MACE-MPA-0 (machine-learned potential) gives Li₆BiSbO₈ [P2, no. 3] a shear modulus (Hill average) of 48.43 GPa, a Young's modulus (Hill average) of 121.8 GPa, a Poisson's ratio (Hill average) of 0.258, a longitudinal speed of sound in a polycrystal of 5.426 km/s, a transverse speed of sound in a polycrystal of 3.099 km/s and an elastic Debye temperature of 471.3 K.